According to DFT (PBEsol), WC-type TaN (-0.5% biaxial strain parallel to (0001)) has a frequency of the lowest Γ-point optical mode (negative values denote imaginary frequencies) of 538.2 1/cm.